Calculated properties

| compound | case | theory | remark | result |
|---|---|---|---|---|
| hydroxylated monoclinic ZrO2(-111), with 4.5 bridging OH per nm² | S atom (in CH3O3S; bonded to 3 O and C) of the adsorbed product of the step OH* + MeSO3H → O3SMe* + H2O, coverage 0.75 per nm² | HSE06 ΔSCF on r²SCAN+rVV10 geometries | its lab check passed, but had no case like this; the product may have lower forms | S 2p3/2 core ionization energy (relative to the vacuum level of the surface with no adsorbate, calibrated using one experimental peak) 173.78 eV |
| clean m-HfO2(-111) | S atom (in SH; bonded to H, and to Hf of the surface) of reacted H2S (split into SH (on Hf) and H (on O)), at a coverage of 0.76/nm² | r²SCAN ΔSCF on r²SCAN+rVV10 geometries | its lab check passed, but had no case like this; other products may be lower | S 2p3/2 core ionization energy (relative to the vacuum level of the surface with no adsorbate, calibrated using one experimental peak) 166.77 eV |
| α-cristobalite SiO2(101) with 4.9 single silanols per nm² | S atom (in C12H15HfS; bonded to H and Hf; accepting 2 H bonds from O) of the adsorbed product of the step O-Hf(MeCp)2(OMe)* + H2S → O-Hf(MeCp)2(SH)* + MeOH (earlier: Hf(MeCp)2Me(OMe) binds at O-H and loses Me as CH4), coverage 0.61 per nm² | HSE06 ΔSCF on r²SCAN+rVV10 geometries | its lab check passed, but had no case like this; the product may have lower forms | S 2p3/2 core ionization energy (relative to the vacuum level of the surface with no adsorbate, calibrated using one experimental peak) 167.88 eV |
| clean (0001) surface of ruthenium | S atom (in C4H9S; bonded to C, and to 3 Ru of the surface) of reacted BuSH (split into C4H9S (on Ru) and H (on Ru)), at a coverage of 0.99/nm² | r²SCAN ΔSCF on r²SCAN+rVV10 geometries | its lab check passed, but had no case like this; other products may be lower | S 2p3/2 XPS peak position on a Fermi-referenced binding-energy scale calibrated with one measured line 162.75 eV |